DFT results

PaNiSn [F-43m], (110) surface
functional: r²SCAN
work function φ: 3.44 eV

GdIn₃O₆ [P3̄m1]
functional: r²SCAN
maximum local magnetic moment: 6.86 Bohr magnetons
magnetization: 0.00 T
energetic preference for ferromagnetism over the lowest-lying alternative ordering: -4 meV per magnetic atom